First-principles data

DD-PBE0 on HSE06 geometries predicts that a substitutional Zn atom next to a substitutional Zn atom in Si (charge 0, spin 1, about D3d symmetry, nucleus: Si with 4 Si at 2.36 Å, 2.36 Å from the atom with the most spin, mean of 6 alike) (remark: the ground state is unsure; probably depends on the cell's size; the isotropic part lacks core polarization) has a ²⁹Si isotropic hyperfine coupling constant of 0.53 MHz and an axial spin-dipolar term b of the ²⁹Si A-tensor (A∥ = a$_{iso}$ + 2b) of -0.58 MHz.

DD-PBE0 on HSE06 geometries gives the H interstitial next to Al incorporated on the Si sublattice in β-Si$_3$N$_4$ (charge -1, spin 1/2, about Cs symmetry, nucleus: Si with 4 N at 1.70 to 1.75 Å, 3.0 Å from the atom with the most spin, mean of 2 alike) (remark: this charge is never the stable one; the isotropic part lacks core polarization) a ²⁹Si isotropic hyperfine coupling constant of 1.26 MHz and an axial spin-dipolar term b of the ²⁹Si A-tensor (A∥ = a$_{iso}$ + 2b) of -0.63 MHz.

DD-PBE0 on HSE06 geometries gives O on C's site next to a vacancy of C in 3C-SiC (F-43m) (3C polytype, charge +1, spin 1/2, about Cs symmetry, nucleus: Si with 3 C at 1.87 to 1.91 Å and 1 Si at 2.63 Å, with the most spin, mean of 2 alike) (remark: the isotropic part lacks core polarization) a ²⁹Si isotropic hyperfine coupling constant of -207 MHz and an axial spin-dipolar term b of the ²⁹Si A-tensor (A∥ = a$_{iso}$ + 2b) of -28.5 MHz.